| formula | symmetry | method | calculated bandgap energy [eV] | experimental value |
|---|---|---|---|---|
| Y2CF2 | P-3m1, No. 164 | r²SCAN+D4 | 1.4 | - |
| SrMn2F6 | P-31m, No. 162 | hybrid DFT (HSE06) | 4.7 | - |
| Bi2Al4O9 | Pbam, No. 55 | hybrid DFT (HSE06) | 4.1 | - |
| InCrNbO7 | Pca21, No. 29 | DD-r²SCANH with spin-orbit coupling | 3.9 | - |
| MgZn4O5 | Pna21 | hybrid DFT (HSE06) | 3.0 | Zn0.8Mg0.2O (alloy, wurtzite, P63mc): optical gap = 3.75 eV (film, 300 K, nominal composition, Mg fraction 0.1725 by EDX, Tauc plot of absorption) |
| Sr2MnTiO6 | P4/mmm | hybrid DFT (HSE06) | 2.4 | - |
| BiNi2GaO6 | R3 | hybrid DFT (HSE06) | 2.2 | - |
| Ti2MoTc2Co | P-3m1, No. 164 | DFT (r2SCAN) | 0.0 | - |
| TlIn3As2P2 | Cmm2, No. 35 | hybrid DFT (HSE06) | 0.3 | - |
| Ca8W7TeO32 | P-4, No. 81 | hybrid DFT (HSE06) | 5.1 | - |
| LiZn2InS4 | I-4, No. 82 | hybrid DFT (HSE06) | 3.1 | - |
| LiAgF4 | I4/mcm | DFT (r2SCAN) | 1.6 | - |
| YAlO3 | Pbcm, No. 57 | r²SCANh | 6.8 | - |
| B2SO6 | P21/c, No. 14 | hybrid DFT (HSE06) | 8.5 | - |
| Hf3ZrO8 | P-1, No. 2 | an optimally tuned hybrid with spin-orbit coupling | 6.2 | - |
| In8W7Se15S7 | R3, No. 146 | DFT (r2SCAN) | 0.7 | - |